First-principles data

A Cl atom (in Cl3H2NTa; bonded to Ta; accepting 2 H bonds from N; one of 3 alike) of the adsorbed product of the step N-TaCl4* + NH2 → N-TaCl3(NH2)* + Cl (earlier: TaCl5 binds at N-H and loses Cl as HCl) on θ-TaN(0001), with a full layer of NH in the places of the next N (coverage 1.12 per nm²) was studied in r2SCAN+rVV10 (remark: an idealized termination; the product may have lower forms), where its bond length Cl-Ta equals 2.40 Å, its shortest hydrogen-bond length from H to its acceptor (accepted from N) equals 2.32 Å and its height above the adsorbate-free surface's top heavy atom equals 2.9 Å.
S at the O position paired with a Ga vacancy defect (S(O)–v(Ga)) in β-Ga₂O₃ (charge -3, on the Ga site with 4 O at 1.84 to 1.87 Å, the Ga site with 4 O at 1.84 to 1.87 Å, the Ga site with 4 O at 1.84 to 1.87 Å and the O site with 3 Ga at 1.84 to 1.94 Å, atom: S with 2 Ga at 2.23 Å and 1 O at 2.88 Å, part of the defect) was studied in r2SCAN ΔSCF (remark: such values missed their lab check, which had only other elements), where its core-level S 2p binding-energy shift (relative to S on O's site at charge 0) equals -2.00 eV, its initial-state part of the S 2p shift (relative to S on O's site at charge 0) equals -1.90 eV and its final-state (screening) part of the S 2p shift (relative to S on O's site at charge 0) equals -0.10 eV.
A surface Ta atom (bonded to H and 10 Ta, and to C of the adsorbate; 0.1 Å above the adsorbate-free surface's top heavy atom) beside intact adsorbed SiMe3(NHSiMe3) on bare Ta(110) (coverage 0.81 per nm²) was studied in r2SCAN+rVV10, where its bond length Ta-H equals 2.27 Å, its shortest bond length Ta-Ta equals 2.81 Å, its longest bond length Ta-Ta equals 3.31 Å and its bond length Ta-C (to the adsorbate) equals 2.78 Å.
An O atom (bonded to 3 Ga; 2.49 Å from the defect) at an O vacancy holding one H (charge +1; as H on metal; the missing O was bonded to 2 In and 1 Ga; nearest metals Ga at 1.9 Å, In at 2.1 Å, In at 2.4 Å, Ga at 3.0 Å and In at 3.1 Å) in a-In-Ga-O (cation ratio In:Ga = 2:1) was studied in r2SCAN meta-GGA (remark: such values missed their lab check; a learned potential made the glass), where its quadrupole coupling C_Q of ¹⁷O equals 5.59 MHz and its field-gradient asymmetry η equals 0.48.
Within binary-encounter-Bethe (BEB) theory on G0W0 levels//ωB97X-D3(BJ), gaseous iPrCpH (name: 1-isopropylcyclopentadiene) (remark: not checked against measurements) is found to have a total electron-impact ionization cross section at 70 eV of 21.2 Å², a total electron-impact ionization cross section at 100 eV of 20.5 Å², a total electron-impact ionization cross section at 200 eV of 16.1 Å², a total electron-impact ionization cross section at 500 eV of 9.33 Å² and a total electron-impact ionization cross section at 1000 eV of 5.63 Å².
Within r2SCAN meta-GGA, MgZnO₂ (Pmc21) with In replacing 12.5% of the Zn atoms, i.e. 2.6×10²¹ In atoms per cm³ (ordered alloy, periodic array of neutral dopants, at the undoped r2SCAN lattice, site symmetry m) (remark: not checked against measurements) is found to have a mean nearest-neighbor distance of In of 2.096 Å, a shortest nearest-neighbor distance of In of 2.086 Å, a longest nearest-neighbor distance of In of 2.112 Å, a displacement of In from the lattice site of 0.04 Å and a mean nearest-neighbor distance of the replaced atom in the undoped host of 1.982 Å.
Within PBEsol on HSE06 geometries, Nb at the Hf position paired with H in an interstitial position (Nb(Hf)–Hᵢ) in monoclinic HfO₂ (P2₁/c) (q = +1, S = 1/2, approximately C1 symmetry) is found to have a net spin on all the H atoms of 0.02 electrons, a net spin on all the Hf atoms of 0.07 electrons, a net spin on all the Nb atoms of 0.69 electrons and a net spin on all the O atoms of 0.23 electrons.
Within r2SCAN+rVV10, the band of the bend of OH bonded to Si (mixed with the symmetric N-C stretch of CH3 bonded to N; the 3rd highest in wavenumber of 4 such; one mode per cell) at the reacting site after the step O-H* + Hf(NMe2)4 → O-Hf(NMe2)3* + HNMe2 on 4H-SiC(0001), with one OH on each top Si atom (1.0 nm² cell) (remark: an idealized termination; the product may have lower forms) is found to have a share of the named motion in the band of 49 %.
Within LC-ωPBE-D3(BJ)/SMD//B3LYP-D4, HOCl + SiH(SiH₃)(OSiH₃)₂ → HCl + SiH(OSiH₃)₃ (in water) (in pure water, 1 M undissociated molecules, continuum solvation only) (remark: checked against only a few measurements) is found to have a Gibbs energy of reaction at 25 °C of -459.5 kJ/mol.
Ruddlesden-Popper Sr₅Ti₄O₁₃ with 1 Ti replaced by Hf per 2 formula units (σ = 0, SG C2, aristotype RP axes, a ≤ b) was studied in DFT-LDA (remark: not checked against measurements), where its lattice constant a equals 3.863 Å, its lattice constant b equals 3.863 Å, its lattice constant c equals 35.796 Å, its volume per formula unit equals 267.15 Å³ and its mean bond angle at the anions that join octahedra equals 172.7 degrees.
An O atom (bonded to 1 In and 2 Ga; 3.12 Å from the defect) at interstitial H (charge -1; as H on metal; nearest metals Ga at 1.6 Å, In at 2.1 Å, Ga at 2.8 Å, Ga at 2.8 Å and Ga at 2.8 Å) in a-In-Ga-O (cation ratio In:Ga = 1:2) was studied in LAK on r2SCAN geometries (remark: such values missed their lab check; a learned potential made the glass; usually not the lowest form at this charge; the sign means little, as η is near 1), where its quadrupole coupling C_Q of ¹⁷O equals -3.65 MHz.
the reaction Cu(vtms)* → Cu* + vtms* on Al/Cu-terminated θ-CuAl2(101) (vtms: vinyltrimethylsilane, SiC5H12) was studied in harmonic transition-state theory on rev-vdW-DF2 (remark: this method missed its lab check on barriers; the saddle has no imaginary mode on a rigid slab), where its log10 of the forward rate constant in s⁻¹ (200 °C) equals 8.3, its log10 of the forward rate constant in s⁻¹ (300 °C) equals 8.9, its log10 of the forward rate constant in s⁻¹ (400 °C) equals 9.4 and its log10 of the backward rate constant in s⁻¹ (300 °C, per site at unit coverages) equals 8.4.